First-principles data

Ag3InAs2O8 in #12, valence-band holes by HSE06 + spin-orbit coupling => peak thermoelectric power factor per relaxation time at 300 K 11 ×10¹⁰ W/(m K² s), peak thermoelectric power factor per relaxation time at 600 K 13 ×10¹⁰ W/(m K² s), peak thermoelectric power factor per relaxation time at 900 K 12 ×10¹⁰ W/(m K² s)
AlBiO3 in #160, valence-band holes by r²SCAN + spin-orbit coupling => maximum power factor per unit relaxation time (PF/τ) for Seebeck magnitudes ≥ 100 μV/K at 300 K 5.0 ×10¹⁰ W/(m K² s)
C12H6N4O2Zn in Pc, holes by r²SCAN + spin-orbit coupling => peak thermoelectric power factor per relaxation time at 300 K 5.4 ×10¹⁰ W/(m K² s), peak thermoelectric power factor per relaxation time at 600 K 10 ×10¹⁰ W/(m K² s), peak thermoelectric power factor per relaxation time at 900 K 13 ×10¹⁰ W/(m K² s)
Ge3Te2Se in C2/m, holes by r²SCAN + spin-orbit coupling (remark: The undoped crystal's own electrons and holes change the coefficient by 10 μV/K or more up to 10¹⁸ per cm³ at 300 K, up to 10¹⁹ at 600 K and up to 10²⁰ at 900 K, and the second set's often at heavier doping and lower temperature too. Those values hang on the gap, and on giving electrons and holes the same relaxation time. r2SCAN usually makes a gap too narrow. HSE06 gives these bands a gap of 0.31 eV) => maximum power factor per unit relaxation time (PF/τ) for Seebeck magnitudes ≥ 100 μV/K at 300 K 4.2 ×10¹⁰ W/(m K² s)
Ba3BN3 in #123, valence-band holes by HSE06 + spin-orbit coupling => peak thermoelectric power factor per relaxation time at 300 K 16 ×10¹⁰ W/(m K² s), peak thermoelectric power factor per relaxation time at 600 K 53 ×10¹⁰ W/(m K² s), peak thermoelectric power factor per relaxation time at 900 K 90 ×10¹⁰ W/(m K² s)
VCu3SeS3 in #160, valence-band holes by HSE06 + spin-orbit coupling => maximum power factor per unit relaxation time (PF/τ) for Seebeck magnitudes ≥ 100 μV/K at 300 K 13 ×10¹⁰ W/(m K² s)
tetragonal BiOI in P4/nmm, electrons by r²SCAN + spin-orbit coupling => peak thermoelectric power factor per relaxation time at 300 K 6.0 ×10¹⁰ W/(m K² s), peak thermoelectric power factor per relaxation time at 600 K 11 ×10¹⁰ W/(m K² s), peak thermoelectric power factor per relaxation time at 900 K 20 ×10¹⁰ W/(m K² s)
Cu6TaVS8 in P-4m2, electrons by HSE06 + spin-orbit coupling => maximum power factor per unit relaxation time (PF/τ) for Seebeck magnitudes ≥ 100 μV/K at 300 K 5.4 ×10¹⁰ W/(m K² s)
delafossite-type TaCuN2, valence-band holes by r²SCAN + spin-orbit coupling (remark: The undoped crystal's own electrons and holes change the coefficient by 10 μV/K or more up to 10¹⁸ per cm³ at 600 K and up to 10¹⁹ at 900 K, and the second set's often at heavier doping and lower temperature too. Those values hang on the gap, and on giving electrons and holes the same relaxation time. r2SCAN usually makes a gap too narrow. HSE06 gives these bands a gap of 1.45 eV) => peak thermoelectric power factor per relaxation time at 300 K 31 ×10¹⁰ W/(m K² s), peak thermoelectric power factor per relaxation time at 600 K 73 ×10¹⁰ W/(m K² s), peak thermoelectric power factor per relaxation time at 900 K 100 ×10¹⁰ W/(m K² s)
Sr2Pt3O8 in C2/m, holes by r²SCAN + spin-orbit coupling (remark: The undoped crystal's own electrons and holes change the coefficient by 10 μV/K or more up to 10¹⁸ per cm³ at 900 K, and the second set's often at heavier doping and lower temperature too. Those values hang on the gap, and on giving electrons and holes the same relaxation time. r2SCAN usually makes a gap too narrow. HSE06 gives these bands a gap of 2.90 eV) => peak thermoelectric power factor per relaxation time at 300 K 8.8 ×10¹⁰ W/(m K² s), peak thermoelectric power factor per relaxation time at 600 K 12 ×10¹⁰ W/(m K² s), peak thermoelectric power factor per relaxation time at 900 K 12 ×10¹⁰ W/(m K² s)
SnCdCuAgSe4 in #82, valence-band holes by r²SCAN + spin-orbit coupling (remark: The undoped crystal's own electrons and holes change the coefficient by 10 μV/K or more up to 10¹⁹ per cm³ at 300 K, up to 10²⁰ at 600 K and up to 10²⁰ at 900 K, and the second set's often at heavier doping and lower temperature too. Those values, of which some even have their sign reversed, hang on the gap, and on giving electrons and holes the same relaxation time. r2SCAN usually makes a gap too narrow. HSE06 gives these bands a gap of 0.56 eV) => peak thermoelectric power factor per relaxation time at 300 K 14 ×10¹⁰ W/(m K² s), peak thermoelectric power factor per relaxation time at 600 K 40 ×10¹⁰ W/(m K² s), peak thermoelectric power factor per relaxation time at 900 K 59 ×10¹⁰ W/(m K² s)
tetragonal double perovskite WZnSr2O6, conduction electrons by HSE06 + spin-orbit coupling => peak thermoelectric power factor per relaxation time at 300 K 18 ×10¹⁰ W/(m K² s), peak thermoelectric power factor per relaxation time at 600 K 31 ×10¹⁰ W/(m K² s), peak thermoelectric power factor per relaxation time at 900 K 32 ×10¹⁰ W/(m K² s)
ZnCa5O6 in #12, conduction electrons by HSE06 + spin-orbit coupling => maximum power factor per unit relaxation time (PF/τ) for Seebeck magnitudes ≥ 100 μV/K at 900 K 13 ×10¹⁰ W/(m K² s)
Bi2Mg6AsN in #225, valence-band holes by HSE06 + spin-orbit coupling => peak thermoelectric power factor per relaxation time at 300 K 12 ×10¹⁰ W/(m K² s), peak thermoelectric power factor per relaxation time at 600 K 32 ×10¹⁰ W/(m K² s), peak thermoelectric power factor per relaxation time at 900 K 49 ×10¹⁰ W/(m K² s)
Ga7Se10 in R32, electrons by r²SCAN + spin-orbit coupling => peak thermoelectric power factor per relaxation time at 300 K 13 ×10¹⁰ W/(m K² s), peak thermoelectric power factor per relaxation time at 600 K 18 ×10¹⁰ W/(m K² s), peak thermoelectric power factor per relaxation time at 900 K 20 ×10¹⁰ W/(m K² s)
ZrSr2GeO6 in #225, valence-band holes by r²SCAN + spin-orbit coupling => peak thermoelectric power factor per relaxation time at 300 K 33 ×10¹⁰ W/(m K² s), peak thermoelectric power factor per relaxation time at 600 K 66 ×10¹⁰ W/(m K² s), peak thermoelectric power factor per relaxation time at 900 K 86 ×10¹⁰ W/(m K² s)